Within GGA-PBEsol, Au2Ba8P(100) surface (space group C2/m, monoclinic) (d_slab = 19.9 Å) is found to have a work function of 2.42 eV.
Within mBEEF, the (100) surface of CdZn4Se4Te (space group I-4m2) (8.2 Å film) is found to have an ionisation energy of 5.82 eV.
CuNi2Co2(10-10) surface (space group P-3m1, trigonal) (d_slab = 4.3 Å) was studied in optPBE-vdW (remark: doubtful: it includes the strain energy of another functional's geometry), where its surface energy per unit area equals 2.45 J/m^2.
RhIrCo2Y2 (space group C2/m, monoclinic) was studied in r²SCAN (remark: not the ground state), where its magnetic moment per atom equals 0.59 μ_B/atom.
GaCuNb4C2(11-20) surface (space group P-6m2, hexagonal) (d_slab = 7.8 Å) was studied in HSE12s (remark: doubtful: it includes the strain energy of another functional's geometry), where its surface energy per unit area equals 2.69 J/m^2.
Ga5PSb4(010) surface (space group Imm2, orthorhombic) (d_slab = 10.6 Å) was studied in HSE, where its average nearest-neighbor distance equals 2.532 Å, its film thickness (nucleus to nucleus) equals 8.870 Å and its min. internuclear distance equals 2.403 Å.
A neutral Nb vacancy in a sheet of Nb3Br8 (33-atom cell, Br-rich) was studied in GGA-PBEsol, where its energy of formation equals -2.27 eV.
A neutral hafnium antisite on the platinum site (Hf_{Pt}) (site 2 of 3) in Ga3Pt4HfCa2 (space group P-4m2, tetragonal) (30 atoms per supercell, pure elements as reference) was studied in PET-OMat-S (machine-learned potential), where its energy of formation equals 1.38 eV.
Within r²SCAN, Pb3ZnSe4 (space group Pm-3m, cubic) is found to have a calculated VBM–CBM gap of 0.00 eV.
Within PET-OMat-S (machine-learned potential), copper silver sulfide(100) surface (space group Pnma, orthorhombic) (d_slab = 4.0 Å) is found to have a surface energy per unit area of 0.57 J/m^2.
Ag substituting for Fe (next to 4 B, 8 Co, 1 Fe and 2 Ni) in Fe3Co4NiB4 (space group Cmm2) (1 in 9) was studied in r²SCAN+rVV10 (remark: doubtful: it includes the strain energy of another functional's geometry), where its substitutional energy equals 2.75 eV.
Within SOGGA, Bi6Y5La(010) surface (space group C2/m, monoclinic) (d_slab = 20.0 Å) is found to have an average DOS within approximately ±0.2 eV of the Fermi level of 0.250 states/eV per atom.
A neutral As vacancy (site 2 of 3) in Al6PAs3Sb2 (space group Pm) (24-atom cell) was studied in r²SCAN (remark: doubtful), where its net magnetic moment of the simulation cell (spin only) equals 0.333 Bohr magnetons and its maximum site-projected spin moment equals 0.043 Bohr magnetons.
Within GGA-PBEsol, the (110) surface of La2PtAs (space group Cmcm) (8.1 Å film) is found to have a surface energy per unit area of 1.13 J/m^2.
Within r²SCAN, the (110) surface of LaPt3Al2 (space group Cmcm) (19.0 Å film) is found to have an average nearest-neighbor distance of 2.549 Å, a film thickness (nucleus to nucleus) of 18.75 Å and a min. internuclear distance of 2.429 Å.
Li5NaO6 (space group R32, rhombohedral) was studied in r²SCAN, where its mean atomic volume equals 9.0 Å3/atom.